Computed values

r2SCAN meta-GGA predicts that molybdenum silicide (Mo2Si) (space group I4/mcm) has a theoretical E_gap of 0.00 eV.
r²SCAN+rVV10 gives Sn4Se3S (space group P2/c) a closest Sn–S contact distance of 2.78 Å and a closest Sn–Se contact distance of 2.88 Å.